Simulation summary

1. Ti2LuYN2O4 (C2, monoclinic): PBEsol (remark: doubtful: the cell and its end members may not have kept one structure) ΔH_mix relative to YTiNO2 (I212121) and LuTiNO2 (I212121) -0.141 meV/atom